[r²SCAN+rVV10] Cd4TeSeS2 (I-42m): lattice thermal conductivity κ_a at room temperature from r2SCAN BTE calculations = 4.36 W/m·K, lattice contribution to the thermal conductivity along b at room temperature (Boltzmann transport, r2SCAN meta-GGA) = 4.36 W/m·K, r2SCAN BTE lattice thermal conductivity along c at room temperature = 3.90 W/m·K, phonon mean-free-path at a normalised accumulated thermal conductivity of 0.5 at room temperature (Peierls–Boltzmann equation, r²SCAN) = 118.5 nm, direction-averaged phonon thermal conductivity of the isotopically pure crystal at room temperature from the Boltzmann transport equation with r2SCAN = 4.25 W/m·K, four-phonon (4ph) share of scattering among the phonons responsible for heat transport at room temperature from the Peierls–Boltzmann equation in r2SCAN = 28.7 %
[DFT (r2SCAN)] ZrNi6Si6 (P6/mmm): mass per unit volume = 6.46 g/cm^3, decomposition energy (negative if stable) = 71 meV atom⁻¹, cohesive energy of the solid = 5.29 eV per atom, density of states at the Fermi level = 0.63 per eV per atom
[DFT (r2SCAN)] Li2Sr2Ge5O13 (P-1): net magnetic moment μ = 0.00 μB/atom
[DFT (r2SCAN)] Cu3GeS4 (I-42m): mass per unit volume = 4.52 g/cm^3, decomposition energy (negative if stable) = -18 meV atom⁻¹, cohesive energy of the solid = 3.84 eV per atom, density of states at the Fermi level = 0.59 per eV per atom
[DFT (r2SCAN)] Zr2TiN2 (C2/m): mass per unit volume = 6.36 g/cm^3, decomposition energy (negative if stable) = 9 meV atom⁻¹, cohesive energy of the solid = 6.77 eV per atom, density of states at the Fermi level = 0.35 per eV per atom
[r²SCAN+rVV10] Ag2InAlSe4 (I-4): lattice thermal conductivity κ_a at room temperature from r2SCAN BTE calculations = 0.53 W/m·K, lattice contribution to the thermal conductivity along b at room temperature (Boltzmann transport, r2SCAN meta-GGA) = 0.53 W/m·K, r2SCAN BTE lattice thermal conductivity along c at room temperature = 0.44 W/m·K, phonon mean-free-path at a normalised accumulated thermal conductivity of 0.5 at room temperature (Peierls–Boltzmann equation, r²SCAN) = 4.0 nm, direction-averaged phonon thermal conductivity of the isotopically pure crystal at room temperature from the Boltzmann transport equation with r2SCAN = 0.50 W/m·K, four-phonon (4ph) share of scattering among the phonons responsible for heat transport at room temperature from the Peierls–Boltzmann equation in r2SCAN = 39.0 %
[DFT (r2SCAN)] Ti3PbO (Cmcm): mass per unit volume = 7.80 g/cm^3, decomposition energy (negative if stable) = 84 meV atom⁻¹, cohesive energy of the solid = 5.09 eV per atom, density of states at the Fermi level = 0.71 per eV per atom
[r²SCAN+rVV10] Zr4AuIn3 (P4/mmm), (110) facet: surface energy γ = 1.61 J m-2